Computed values

| Formula | Space group | System | Functional | Remark | Result |
|---|---|---|---|---|---|
| O3* on Ru(10-15) at an acac precoverage of 1.8 nm⁻² | - | 1.69 nm² cell, acac: acetylacetonate | RPBE//rev-vdW-DF2 | the same calculation in rev-vdW-DF2 missed its lab check on clean surfaces; the program warned about an electronic state; includes a transfer of charge that depends on the cell, and is probably overstated; an adsorbed state may be short-lived; only a state on top of the layer, and a chemisorbed one may have been missed; it may split as it lands | adsorption energy (negative values indicate binding) -0.51 eV |
| substitutional fluorine impurity (F_O) in amorphous InGaZnO4 prepared by melt quenching at 3 K/ps | - | first coordination shell of the O site before defect formation: Zn 1.96 Å, Ga 2.02 Å, In 2.19 Å, In 2.26 Å | HSE06 | a learned potential made the glass; not checked against measurements; one site in one model | Fermi level, counted upwards from the conduction band minimum, at which the ion takes two electrons and parts into a neutral O vacancy and a distant ion (charge +1) 0.69 eV |
| hydroxylated α-Al2O3(0001), with 15.3 bridging OH per nm² | - | reaction O-H* + Ge(OEt)4 → O-Ge(OEt)3* + EtOH (first ligand exchange), 1.37 nm² cell | r²SCAN+rVV10 | not checked against measurements | reactant adsorption energy (negative if bound) -1.31 eV; overall reaction energy ΔE (isolated reactants → isolated products) -0.75 eV; ΔE_rxn (separated reactants → separated products, best site found) -1.02 eV; reaction energy from isolated reactants to adsorbed products (before desorption) -1.62 eV; energy required to desorb the gaseous product 0.87 eV |
| substitutional B on the Si site near the interface of nitrided SiO2 on 4H-SiC(11-20) | - | 1.9 Å on the 4H-SiC side of interface 1 | HSE06 | one site in one model; this method missed its lab check | position of the +1/0 charge transition level relative to the valence-band maximum of 4H-SiC 0.20 eV; position of the 0/-1 charge transition level relative to the valence-band maximum of 4H-SiC 0.67 eV |
| amorphous In-Ga oxide (In:Ga = 3:1) | - | O atom (bonded to 2 In and 2 Ga; 3.31 Å from the defect) at an O vacancy (charge 0; the missing O was bonded to 2 In and 1 Ga; nearest metals In at 1.9 Å, In at 2.1 Å, Ga at 2.1 Å, In at 3.4 Å and In at 3.5 Å) | LAK on r²SCAN geometries | such values missed their lab check; a learned potential made the glass; it may ionize in a larger cell | ¹⁷O quadrupole coupling C_Q (eQV_zz/h) 2.99 MHz |
| fluorinated monoclinic HfO2(-111), with 18.3 F per nm² | - | surface F atom (bonded to Hf; 0.5 Å below the adsorbate-free surface's top heavy atom) beside intact adsorbed W(CO)6, coverage 0.76 per nm² | HSE06 ΔSCF on r²SCAN+rVV10 geometries | its lab check passed, but had no case like this; the surface is metastable, as it has a lower form; a bond of the surface opens | F 1s BE (vs. E_vac of the adsorbate-free surface, one-point calibration to experiment) 691.08 eV |
| amorphous-phase GeS2 | - | one Ne atom, at one cell's bottleneck, in a ring of 9 Ge and 9 S atoms, centred 2.63 Å from the nearest atom of the undisturbed glass, closest contact Ne to S 2.94 Å | rev-vdW-DF2 on r²SCAN+rVV10 geometries | not checked against measurements; a learned potential made the glass | permeation energy barrier ΔE_perm (top of the easiest pathway through the glass, with the free gas as zero) 0.14 eV; energy barrier for diffusion along the easiest path through the glass (highest point minus lowest-energy site) 0.21 eV |
| AlN:In,Gd (4.17 and 4.17 cat%, respectively), layered hexagonal structure with the layers fixed flat | - | relaxed lattice parameters and positions (zero stress), one Al44In2Gd2N48 SQS, no configurational averaging | PBEsol | not checked against measurements | relative energy with respect to the wurtzite phase 210.5 meV per formula unit |
| In-Zn-O in the amorphous phase (In:Zn at. ratio 2:1) | - | O atom (bonded to 4 In; 3.82 Å from the defect) at interstitial H (charge +1; as a hydroxyl; nearest metals In at 2.6 Å, In at 2.6 Å, In at 2.9 Å, In at 3.4 Å and In at 3.5 Å) | r2SCAN | such values missed their lab check; a learned potential made the glass | ¹⁷O quadrupole coupling C_Q (eQV_zz/h) -1.92 MHz; electric field gradient asymmetry parameter 0.41 |
| solid Zr2(acac)2(OiPr)6 | - | molecular solid, space group: P-1, formula units per primitive cell: 1 | rev-vdW-DF2 | this method missed its lab check on differences between like compounds; melting and decomposition are ignored; this method overstates metal-organics' vapor pressures, on average over tenfold; the volume may be wrong, to judge by measurements; this functional's sublimation energies depend on the pseudopotentials | log10 vapour pressure (Pa) at 100 °C -0.5 |
| amorphous Ta2O5 with a surface OH density of 4.7 nm⁻² | - | surface O atom (bonded to Ta, and to Ta of the adsorbate; 1.3 Å below the adsorbate-free surface's top heavy atom) beside the adsorbed product of the step O-H* + Ta(NtBu)(NEt2)3 → O-Ta(NtBu)(NEt2)2* + HNEt2, surface concentration Γ = 0.79 nm⁻² | r²SCAN+rVV10 | one small patch, and a learned potential made the glass; the surface is metastable, as it has a lower form; the product may have lower forms | bonded O–Ta distance 1.82 angstrom; O–Ta bond length to the adsorbate 2.14 angstrom |
| In-Ga-Zn oxide (amorphous, 2:1:3 metal atomic ratio) | - | In atom (neighbours O at 2.03, 2.05, 2.11 and 2.12 Å; nearest metal Zn at 3.15 Å; 2.53 Å from the defect) at interstitial H (charge +1; as a hydroxyl; nearest metals In at 2.5 Å, In at 2.7 Å, In at 2.8 Å, Zn at 2.9 Å and Zn at 3.1 Å) | r²SCAN ΔSCF | not checked against measurements; a learned potential made the glass; without the cell's charged background, about 0.2 eV higher per unit of positive charge | In 3d core-level shift (CLS) from the mean In binding energy in the pristine film 0.59 eV |
| gaseous GeMe2Cl2 | - | name: dichlorodimethylgermane | binary-encounter-Bethe (BEB) theory on G0W0 levels//ωB97X-D3(BJ) | not checked against measurements | total electron ionization cross section at 12 eV 0.248 Å²; total electron ionization cross section at 15 eV 2.09 Å²; total electron ionization cross section at 20 eV 6.15 Å²; total electron ionization cross section at 30 eV 11.7 Å²; total electron ionization cross section at 50 eV 15.8 Å²; total electron ionization cross section at 70 eV 16.4 Å² |
| amorphous Si3N4 slab bearing 4.3 NH2 and 4.3 NH per square nanometer of surface | - | etch step (*N)2(*NH)Si(NH2) + HF(g) + H2O(g) → (*N)2(*NH)SiF + H2O(g) + NH3(g) (HF replacing NH2, with H2O as the proton's relay), at the Si atom initially coordinated to four N atoms at 1.71, 1.71, 1.81 and 1.85 Å, breaking the 1.71 Å bond, 1.16 nm² supercell | r²SCAN+rVV10 | its edge-sharing tetrahedra may be unusually reactive; one patch of a glass that a learned potential made; one site of one small amorphous model; the surface is metastable, as it has a lower form | length of the newly formed Si–F bond in the product 1.61 angstrom |
| O vacancy near the interface of amorphous Al2O3 on single-layer WSe2 | - | a-Al2O3, distance to interface 2: 4.3 Å, site coordination: 3 Al, E_F = E_VBM(ML WSe2), reference: O2 molecule | HISS | one site in one model; not checked against measurements | defect formation energy in charge state +1 5.13 eV; defect formation energy in charge state 0 6.55 eV |
| adsorbate-free Co(0001) | - | reaction WF6 → WF5* + F* (dissociative adsorption), in-plane supercell area 0.84 nm² | r²SCAN+rVV10 | not checked against measurements | reaction energy relative to the separated reactants -0.95 eV; reaction energy at the most stable site found, from separated reactants to product -1.27 eV |
| SiGe (F-43m) with Mg on 6.25% of the Si sites (1.5×10²¹ cm⁻³) | - | ordered alloy, periodic array of neutral dopants, at the undoped r2SCAN lattice, no spin-orbit coupling | LAK on r²SCAN geometries | not checked against measurements | Fermi level depth below the valence band maximum (undoped host, rigid-band approximation, same hole concentration) 0.660 eV; rigid-band DOS at E_F of the host at the same p-type carrier concentration 7.8e+21 per eV per cm³ |
| β-Ga2O3 (space group C2/m) doped with 1.6×10²¹ cm⁻³ Se (4.17% substitution on the Ga sublattice) | - | periodically repeated neutral dopants, site with 4 O neighbors and point symmetry m, r2SCAN lattice constants of the pristine host, no SOC | r2SCAN | not checked against measurements; another form is close in energy, and other methods may prefer it | doping-induced shift of the lowest level of the split valence band edge (majority spin) -0.073 eV; spectral weight, lowest split VBM level (majority spin) 9 %; ΔE on doping, 2nd-lowest split VBM level (majority spin) 0.021 eV; VBM spectral weight in the second lowest of its split levels (majority spin) 74 % |
| HfSSe/HfS2 heterobilayer (HfSSe on top, ordered S-Hf-Se from the bottom) under interlayer sliding from AbC AbC to AbC BcA stacking | - | stacking sequence read from the bottom up, capital letters denote anions, lattice-matched by strain | r²SCAN+rVV10 | not checked against measurements | E_b in AbC AbC stacking 17.12 meV/Å^2; sliding barrier starting from the AbC AbC stacking configuration 24.48 meV per unit cell; interlayer sliding barrier per area (AbC AbC start) 2.115 meV/Å^2; sliding energy barrier from AbC BcA stacking 4.51 meV per unit cell; maximum restoring shear stress for interlayer sliding away from AbC AbC stacking 416 MPa |
| amorphous HfSiO4 with one added La atom | - | charge state +3, averaged over the lowest-energy site in each cell | r2SCAN | a learned potential made the glass | net atomic charge of La from Bader analysis 2.29 e; total magnetic moment 0.0 μB |
| In-Zn-O in the amorphous phase (In:Zn at. ratio 1:3) | - | Zn atom (bonded to 4 O; 3.92 Å from the defect) at an O vacancy (charge 0; the missing O was bonded to 4 Zn; nearest metals Zn at 1.6 Å, Zn at 1.8 Å, Zn at 1.9 Å, Zn at 2.1 Å and Zn at 3.5 Å) | LAK on r²SCAN geometries | such values missed their lab check; a learned potential made the glass | ⁶⁷Zn NQCC (C_Q) 26.4 MHz |
| ordered Hf0.5Zr0.5O2 | Pc | W on the Hf site neighboring N on the O site (W_Hf–N_O), polar orthorhombic phase, Hf and Zr in alternate (001) planes, charge -1, spin 1, on the O site with 2 Hf and 2 Zr at a mean 2.19 Å, about C1 symmetry, nucleus: O with 1 W at 2.06 Å, 1 Hf at 2.13 Å and 1 Zr at 2.14 Å, 2.06 Å from the atom with the most spin | r²SCAN on HSE06 geometries | - | ¹⁷O NQCC 2.62 MHz; site spin magnetisation (Voronoi-cell integration) 0.069 electrons |
| MoC | P-6m2 | vacancy-assisted Mn migration, Mo-site species + V_Mo pair, chemical-potential range cut off by elemental precipitation or spontaneous vacancies, stability against other compounds not imposed | PBEsol on r²SCAN geometries | the same calculation in r2SCAN missed its lab check; diffusion in real samples may be far faster | activation energy of diffusion with equilibrium vacancies, Mo-rich 9.48 eV; activation energy of diffusion with equilibrium vacancies, C-rich 9.03 eV |
| beta-Ga2O3 | - | Zr on the Ga site neighboring Fe on the Ga site (Zr_Ga–Fe_Ga), charge +1, spin 5/2, on the Ga site with 6 O at a mean 2.00 Å and the Ga site with 6 O at a mean 2.00 Å, about C1 symmetry, nucleus: O with 3 Ga at 1.87 to 2.09 Å and 1 Fe at 2.05 Å, 2.05 Å from the atom with the most spin | HSE06 | - | atomic p spin population ρ_p (PAW sphere) 0.072 electrons |
| α-quartz SiO2 | - | Li interstitial defect neighboring Mg on the Si site (Li_i–Mg_Si), total magnetic moment 1 μB for q = 0 and 0 μB for q = -1 | HISS | such values missed their lab check | reorganisation energy λ for q = 0, starting at the q = -1 equilibrium geometry 1.44 eV; Huang–Rhys factor in charge state 0, starting from the geometry of charge state -1 28; energy of the effective phonon mode at charge 0, 1D configuration coordinate for the 0/-1 transition 44 meV; reorganisation energy λ for q = -1, starting at the q = 0 equilibrium geometry 1.61 eV; Huang–Rhys factor in charge state -1, starting from the geometry of charge state 0 28; energy of the effective phonon mode at charge -1, 1D configuration coordinate for the 0/-1 transition 51 meV |
| wurtzite Al0.67Sc0.33N co-doped with Zn on 2.08% of cation sites and O on 2.08% of anion sites | - | σ = 0, Al31Sc16ZnN47O SQS (one configuration), lowest path found for P reversal of 48 f.u., no constraint on the path | r²SCAN+rVV10 | not checked against measurements | ΔE_sw (switching barrier) 60.7 meV per formula unit |
| In-Ga-O in the amorphous phase (In:Ga at. ratio 1:5) | - | Ga atom (bonded to 5 O; 3.03 Å from the defect) at interstitial H (charge -1; as H on metal; nearest metals In at 1.8 Å, Ga at 2.5 Å, Ga at 2.7 Å, Ga at 2.9 Å and Ga at 3.0 Å) | r2SCAN | not checked against measurements; a learned potential made the glass; usually not the lowest form at this charge; without the cell's charged background, about 0.2 eV higher per unit of positive charge; with the core hole its sign may differ | initial-state contribution to the Ga 1s binding energy shift from the average over Ga atoms in the defect-free film 0.26 eV; initial-state contribution to the Ga 1s binding energy shift, referenced to the same atom with no defect present 0.05 eV |
| unpassivated silicon (100) in the p(2×2) tilted-dimer structure | - | I atom (bonded to Ti, and to Si of the surface; one of 3 alike) of intact adsorbed TiI4, surface concentration Γ = 0.85 nm⁻² | HSE06 ΔSCF on r²SCAN+rVV10 geometries | not checked against measurements; at best metastable, as a reacted form is lower; less sure, as electrons probably drifted into a level that the hole pulls down | core-level I 3d5/2 binding-energy shift (relative to I bonded to Ti in gaseous titanium tetraiodide) -1.05 eV |
| Mo | Im-3m | vacancy-assisted Sb migration, Mo-site substitutional–vacancy pair, vacancy also on the Mo site | r2SCAN | this method missed its lab check on differences between solutes | intrinsic diffusion activation energy (equilibrium vacancies) 4.25 eV; Q at fixed vacancy concentration 1.14 eV |
| aqueous [Ti(H3SiO4)2(OH)3(H2O)]⁻ | - | octahedral, singlet, ligand bound by 2 O, protonated at O ×6; ligand, in any protonation state: silicate | B3LYP-D4/C-PCM with no outer waters | - | shortest Ti–O(ligand) bond length 1.929 angstrom; longest Ti–O(ligand) bond length 1.988 angstrom; shortest Ti–OH bond length 1.883 angstrom; Ti–OH bond length (max) 1.931 angstrom; Ti–OH2 bond length 2.258 angstrom |
| In-Ga-O in the amorphous phase (In:Ga at. ratio 1:1) | - | In atom (bonded to 5 O; 3.52 Å from the defect) at an O vacancy (charge +2; the missing O was bonded to 3 In and 1 Ga; nearest metals In at 2.4 Å, In at 2.4 Å, Ga at 2.5 Å, In at 2.6 Å and Ga at 3.1 Å) | r2SCAN | not checked against measurements; a learned potential made the glass; includes a lasting rearrangement of the glass; without the cell's charged background, about 0.2 eV higher per unit of positive charge; with the core hole its sign may differ | initial-state contribution to the In 1s binding energy shift from the average over In atoms in the defect-free film -0.17 eV; initial-state contribution to the In 1s binding energy shift, referenced to the same atom with no defect present -0.17 eV |
| O_i point defect near the interface of a-HfO2 on a-InGaZnO4 | - | a-HfO2 side, 3.9 Å from interface 1, nearest neighbors 3 Hf and 1 O (q = +2), 3 Hf (q = -2) | TASK | one site in one model; a metastable level in HSE06; not converged with the cell's size; the same calculation in HSE06 missed its lab check | E_t − E_v (0/-1), a-InGaZnO4 1.92 eV |